SiO2 [No. 152] (α-quartz type, under purely uniaxial tensile stress along [2-1-10]) was studied in DFT-r2SCAN, where its elastic strain energy per atom under a tensile strain of 15% equals 88.8 meV/atom, its elastic strain energy per atom under a tensile strain of 17.5% equals 125.8 meV/atom, its elastic strain energy per atom under a tensile strain of 20% equals 169.4 meV/atom, its elastic strain energy per atom under a tensile strain of 22.5% equals 219.6 meV/atom, its elastic strain energy per atom under a tensile strain of 25% equals 276.0 meV/atom and its elastic strain energy per atom under a tensile strain of 27.5% equals 338.4 meV/atom.